DFT results

At the HSE06 level, diffusion of the Si_Y-V_Y complex in cubic Y2O3 (path: the lowest for long-range travel, charge -2) (remark: not checked against measurements) shows a migration barrier of 2.84 eV.
According to PBEsol, diffusion of the Mn_Rh-V_Rh complex in Rh (path: the lowest for long-range travel) has a migration barrier of 1.79 eV.
At the optB86b-vdW on r²SCAN geometries level, Li diffusing interstitially in ZrN (Fm-3m, #225) (remark: not checked against measurements) shows a migration barrier (in all three dimensions) of 1.46 eV and a solution energy at the highest saddle (against bulk Li) of 5.46 eV.
At the PBEsol level, the Ti adatom on Al/Ti-terminated L10 TiAl(110) (ideal cut) (remark: the same calculation in r2SCAN missed its lab check on pure metals' adatoms; its lowest form is Ti on Al's site plus Al adatom; uses lower magnetic states in which it wasn't relaxed) shows a migration barrier (along [1-10]) of 0.99 eV, an activation energy of diffusion, formation plus migration (along [1-10], stoichiometric crystal at 300 °C) of 2.58 eV, a migration barrier counted from the lowest metastable state on its path (along [1-10]) of 0.90 eV, a migration barrier (across [1-10]) of 0.99 eV, an activation energy of diffusion, formation plus migration (across [1-10], stoichiometric crystal at 300 °C) of 2.58 eV and a migration barrier counted from the lowest metastable state on its path (across [1-10]) of 0.90 eV.
According to HSE06 on r²SCAN geometries, Co diffusing interstitially in TaC (Fm-3m, #225) (remark: not checked against measurements; a hybrid on so coarse a k-mesh is unreliable in a metal) has a migration barrier (in all three dimensions) of 2.59 eV.
At the PBEsol level, diffusion of the Si self-interstitial along the coincidence interface of Si-terminated CoSi2(111) with Ru(0001) (matched at 7:13 surface cells, rotated by 5.2°, Ru strained by 2% and 2%) (remark: the same calculation in r2SCAN missed its lab check; an idealized interface; metastable, as the host can rebuild around the defect; the defect's lowest form includes an antisite, and might come apart) shows a migration barrier (along [-101]) of 2.19 eV, a migration barrier (along [1-21]) of 2.19 eV, a migration barrier in the easiest direction minus the bulk's of -0.60 eV and a migration barrier in the easiest direction minus the bulk's, plus the segregation energy of -2.28 eV.
At the PBEsol level, Cl diffusing interstitially in bixbyite In2O3 (path: the lowest for long-range travel, charge -1) (remark: not checked against measurements) shows a migration barrier of 1.80 eV, a migration volume (positive if pressure raises the barrier) of -2.4 Å³, a slope of the migration barrier with tensile biaxial strain in the (001) plane (minimum over orientations) of -20 meV/%, a slope of the migration barrier with tensile biaxial strain in the (001) plane (maximum over orientations) of 104 meV/%, a slope of the migration barrier with tensile strain under uniaxial stress along [110] (minimum over orientations) of -35 meV/% and a slope of the migration barrier with tensile strain under uniaxial stress along [110] (maximum over orientations) of 47 meV/%.
According to PBEsol on r²SCAN geometries, W migration by the vacancy mechanism in CuAl2 (I4/mcm) (on Al's site, paired with a vacancy of Al) (remark: not checked against measurements; activation energies built on it missed their lab check) has a migration barrier (within the (110) plane) of 1.20 eV, a upper bound on the migration barrier (in all three dimensions) of 2.86 eV and a top of the highest hop in which the guest moves (above the lowest guest-vacancy pair) of 1.20 eV.
At the PBEsol level, Ag diffusing interstitially in HfZrO4 (Pc, #7) (an ordered alloy, path: the lowest for long-range travel along one line, charge +2) (remark: not checked against measurements) shows a migration barrier of 1.59 eV.
According to RPBE, diffusion of the Co_Ag-V_Ag complex in Ag (path: the lowest for long-range travel) has a migration barrier of 0.66 eV.
According to PBEsol, a single Al vacancy on Al3Ti(001) (D0_22 phase, Al termination) (ideal cut, lowest-energy termination) (remark: the same calculation in r2SCAN missed its lab check on pure metals' adatoms) has a migration barrier of 0.24 eV and an activation energy of diffusion, formation plus migration (stoichiometric crystal at 300 °C) of 0.96 eV.
At the PBEsol level, N diffusing interstitially in hafnon (HfSiO4) (path: the lowest for long-range travel along one line, charge -3) (remark: not checked against measurements) shows a migration barrier of 1.47 eV.